Within r2SCAN on HSE06 geometries, Be on B's site next to a vacancy of N in BN in F-43m (charge -1, spin 1/2, about Cs symmetry, nucleus: B with 4 N at 1.56 to 1.57 Å, 2.5 Å from the atom with the most spin) is found to have a quadrupole coupling eQVzz/h of ¹¹B of -0.12 MHz and a net spin on the atom (in its Voronoi cell) of 0.012 electrons.